Computed values

dissociation step *CCHCHC(CH)CHC → *CCHCHCCHC + *CH on the (0001) facet of Ru by r2SCAN+rVV10//rev-vdW-DF2 (remark: the same calculation in rev-vdW-DF2 missed its lab check) => Ea from the adsorbed reactant 0.71 eV
the reaction SiI3OCH(CH2N(CH3)2)(CH3)* → dmap* + SiI3* on Si-terminated NiSi2(111), dmap: 1-dimethylamino-2-propoxide by optB88-vdW//rev-vdW-DF2 (remark: the same calculation in rev-vdW-DF2 missed its lab check; only an estimate, as no saddle converged) => Ea from the adsorbed reactant 0.12 eV, ETS relative to the gas-phase reactant -1.42 eV
bond scission of adsorbed CH3 that gives CH2* and H* on platinum (111) by rev-vdW-DF2 (remark: this method missed its lab check) => Ea from the adsorbed reactant 0.70 eV
CHOH* → CH* + OH* on Si-terminated RhSi(011) (MnP-type, b < a < c) by optB88-vdW//rev-vdW-DF2 (remark: the same calculation in rev-vdW-DF2 missed its lab check) => Ea from the adsorbed reactant 0.49 eV
the reaction SiCl2N(C(CH3)(NCH3))(CH3)* → SiClN(C(CH3)(NCH3))(CH3)* + Cl* on Si-terminated IrSi(011) (axes b < a < c) by optB88-vdW//rev-vdW-DF2 (remark: the same calculation in rev-vdW-DF2 missed its lab check) => Ea from the adsorbed reactant 0.08 eV
C2H6* → 2 CH3* on Al/Co-terminated CoAl(110) by optB88-vdW//rev-vdW-DF2 (remark: the same calculation in rev-vdW-DF2 missed its lab check; only an estimate, as no saddle converged) => Ea from the adsorbed reactant 2.54 eV, ETS relative to the gas-phase reactant 2.27 eV
the reaction CH2NCH* → CHNCH* + H* on Ir(111) by r2SCAN+rVV10//rev-vdW-DF2 (remark: the same calculation in rev-vdW-DF2 missed its lab check) => Ea from the adsorbed reactant 0.76 eV
the reaction N(CH3)2* → CH3NCH2* + H* on Sc/Si-terminated ScSi(010) (axes c < a < b) by r2SCAN+rVV10//rev-vdW-DF2 (remark: the same calculation in rev-vdW-DF2 missed its lab check) => Ea from the adsorbed reactant 1.07 eV
the reaction CH3NH2* → CH3NH* + H* on Si-terminated C54-TiSi2(111) by RPBE//rev-vdW-DF2 => Ea from the adsorbed reactant 0.95 eV, ETS relative to the gas-phase reactant 0.73 eV
reaction Ni(dmap)* → Ni* + dmap* on Al/Ni-terminated NiAl(110), dmap: 1-dimethylamino-2-propoxide by RPBE//rev-vdW-DF2 => Ea from the adsorbed reactant 0.94 eV
I atom transfer from adsorbed Al(CH3)I2 to the Al-terminated Al3Ta(110) surface, leaving Al(CH3)I* by optB88-vdW//rev-vdW-DF2 (remark: the same calculation in rev-vdW-DF2 missed its lab check) => Ea from the adsorbed reactant 0.30 eV, ETS relative to the gas-phase reactant -1.87 eV
the reaction CH2CC* → CHCC* + H* on Mo(110) by optB88-vdW//rev-vdW-DF2 (remark: the same calculation in rev-vdW-DF2 missed its lab check) => Ea from the adsorbed reactant 0.69 eV